Computed values

crystal, space group, system, method, remark, surface energy per unit area [J/m2], observed
CdZnSe2, R3m, "(11-20) surface, 4.2 Å film", PET-OMat-S+D3(BJ) (machine-learned potential), -, 0.4, -
WC-type niobium nitride (112̄0) surface, -, film thickness 8.8 Å, GGA-PBE, doubtful: it includes the strain energy of another functional's geometry, 2.9, -
fluorite-type cobalt disilicide (111) surface, -, film thickness 15.3 Å, r²SCAN+rVV10, doubtful: it includes the strain energy of another functional's geometry, 1.9, -
tetragonal HfTiO₄ (hafnium titanate), "I4̄m2, #119", "(100) surface plane, film thickness 5.8 Å", GGA-PBE, doubtful: it includes the strain energy of another functional's geometry, 0.7, -
GaAs (gallium arsenide), -, "(110) surface plane, film thickness 18.3 Å", LDA, doubtful: it includes the strain energy of another functional's geometry, 0.8, "surface energy = 0.86 J/m² (zinc-blende, (110) face)"
bcc mercury (001) surface, -, film thickness 7.6 Å, GGA-PBE, -, 0.1, -
orthorhombic HfSnO₄ (100) surface, "Cmmm, #65", film thickness 10.2 Å, GGA-PBEsol, -, 1.1, -
orthorhombic AlTaO₄ (aluminum tantalate), "Pbcn, #60", "(010) surface plane, film thickness 11.3 Å", AM05, doubtful: it includes the strain energy of another functional's geometry, 1.4, -
ilmenite-type NaNbO3, R-3, "(10-11) surface, 17.9 Å film", WC, doubtful: it includes the strain energy of another functional's geometry, 0.7, -
cubic YN (yttrium nitride), "Fm3̄m, #225", "(001) surface plane, film thickness 7.2 Å", GGA-PBE, doubtful: it includes the strain energy of another functional's geometry, 0.9, -
rhombohedral CdHgZn₃S₅ (112̄0) surface, "R3m, #160", film thickness 3.9 Å, GGA-PBEsol, -, 0.3, -
hexagonal NaSnN (112̄0) surface, "P6₃mc, #186", film thickness 8.3 Å, r²SCAN, doubtful: it includes the strain energy of another functional's geometry, 0.9, -
GaP (gallium phosphide), -, "(110) surface plane, film thickness 11.7 Å", revPBE, doubtful: it includes the strain energy of another functional's geometry, 0.6, "surface energy = 1.9 J/m² (zinc-blende, (110) face)"
rhombohedral InAlPSb (112̄0) surface, "R3m, #160", film thickness 6.3 Å, MACE-MPA-0 (machine-learned potential), -, 0.3, -
cubic Fe (iron), "Fm3̄m, #225", "(001) surface plane, film thickness 6.8 Å", GGA-PBEsol, doubtful, 3.0, Fe (phase not stated): mean surface energy = 1.95 J/m² (solid-vapor surface)
monoclinic PtAs₂ (platinum diarsenide), "C2/m, #12", "(001) surface plane, film thickness 5.5 Å", optB88-vdW, doubtful: it includes the strain energy of another functional's geometry, 0.5, -
rhombohedral B₂NP (112̄0) surface, "R3m, #160", film thickness 7.3 Å, GGA-PBEsol, doubtful: it includes the strain energy of another functional's geometry, 0.7, -
trigonal AgCrTe₂ (112̄0) surface, "P3̄m1, #164", film thickness 4.2 Å, GGA-PBEsol, -, 0.4, -
orthorhombic Pb₂O₃ (lead sesquioxide), "Cmcm, #63", "(010) surface plane, film thickness 16.6 Å", MACE-MPA-0 (machine-learned potential), -, 0.3, -
orthorhombic Ta₂NbGe₆ (001) surface, "C222, #21", film thickness 13.6 Å, GGA-PBEsol, doubtful: it includes the strain energy of another functional's geometry, 2.0, -
SrCu2Sb2, P4/nmm, "(100) surface, 6.9 Å film", r²SCAN, doubtful: it includes the strain energy of another functional's geometry, 0.7, -
orthorhombic Ba₂PdO₃ (100) surface, "Immm, #71", film thickness 3.9 Å, PET-MAD-S 1.6 (machine-learned potential), -, 0.8, -
tetragonal Sr₂SeS (110) surface, "P4/mmm, #123", film thickness 9.3 Å, LDA, doubtful: it includes the strain energy of another functional's geometry, 0.6, -
rhombohedral Fe₂TeSe (112̄0) surface, "R3̄m, #166", film thickness 7.3 Å, RPBE, doubtful: it includes the strain energy of another functional's geometry, 0.2, -